{"formula": "diamond cubic Si", "sg": "Fd-3m", "case": "Au on Si's site next to N on Si's site, charge 0, spin 1, about C3v symmetry, nucleus: Si with 4 Si at 2.34 to 2.36 Å, 3.82 Å from the atom with the most spin, mean of 3 alike", "xc": "PBEsol on HSE06 geometries", "remark": "the ground state is unsure; the isotropic part lacks core polarization", "Si-29 contact hyperfine constant [MHz]": 1.75, "²⁹Si anisotropic hyperfine parameter b (with A∥ = a + 2b) [MHz]": 0.41}